DFT results

compound  space group  system  method  result
RbRuTe2  C2/c, #15  at 1.5 GPa  r2SCAN  lattice parameter a 7.427 Å; lattice constant b 12.47 Å; lattice parameter c 5.999 Å; ρ 5.808 g/cm^3; average nearest-neighbor distance 2.794 Å; mean bond length between the Te site and its 2 nearest neighbours 2.537 Å
AlAsSiS  P3m1, #156  -  HSE06+D3  lattice parameter a 3.628 Å; lattice parameter c 8.027 Å; ρ 2.940 g/cm^3; average nearest-neighbor distance 2.338 Å; shortest Al–X distance (X in the first shell) 2.313 Å; longest Al bond length in the first coordination shell 2.427 Å
ZnInGeAs3  Cm  +3% biaxial strain in the (001) plane  r2SCAN  lattice parameter a 14.00 Å; lattice constant b 4.224 Å; lattice parameter c 5.704 Å; ρ 5.213 g/cm^3; average nearest-neighbor distance 2.494 Å; shortest In–X distance (X in the first shell) 2.644 Å
NbPt5Zn2  I4/mmm  -2% biaxial strain in the (001) plane  r2SCAN  lattice parameter a 3.886 Å; lattice parameter c 15.64 Å; ρ 16.85 g/cm^3; average nearest-neighbor distance 2.691 Å; shortest Zn–X distance (X in the first shell) 2.672 Å; longest Zn bond length in the first coordination shell 2.765 Å